Simulation summary

DFT-HSE06 gives the (100) surface of orthorhombic iron(III) arsenate (Pmn2_1, orthorhombic) (11.6 Å film) (remark: not the ground state) an electron affinity of 5.9 eV. r2SCAN+D3(BJ)-ATM gives the (010) surface of monoclinic calcium metatantalate (C2/m, monoclinic) (5.7 Å film) an electron affinity of 2.4 eV. PBEsol+D3(BJ) predicts that the (11-20) surface of trigonal ZnHg2Se3 (P3m1, trigonal) (4.2 Å film) has an electron affinity of 3.9 eV. DFT-PBEsol gives the (100) surface of orthorhombic NiY2BaO5 (Immm, orthorhombic) (7.5 Å film) (remark: not the ground state) an electron affinity of 2.8 eV. DFT-r2SCAN predicts that the (010) surface of Bi5Sb7 (Cm) (19.9 Å film) has an electron affinity of 4.2 eV. DFT-PBEsol gives Se incorporated on the S sublattice (SeS) (site 3 of 5) in a sheet of Ti2Hf3S10 (1 in 20) an electron affinity of 5.5 eV. WC gives the (100) surface of Rb2AgAuH6 (I4/mmm) (5.8 Å film) an electron affinity of 1.9 eV. HISS gives the (110) surface of tetragonal CrEuO4 (I4_1/amd, tetragonal) (7.7 Å film) an electron affinity of 5.5 eV. DFT-r2SCAN gives a sheet of SbAsO3 an electron affinity of 1.7 eV. DFT-r2SCAN gives the (101) surface of tetragonal Rb4SSe (P4/mmm, tetragonal) (13.5 Å film) an electron affinity of 0.9 eV. r2SCAN+D4+SOC gives the (100) surface of tetragonal barium copper sulfide fluoride (P4/nmm, tetragonal) (4.0 Å film) an electron affinity of 2.4 eV. MS-B86bl gives the (001) surface of thenardite-type cadmium orthosilicate (8.9 Å film) an electron affinity of 4.9 eV.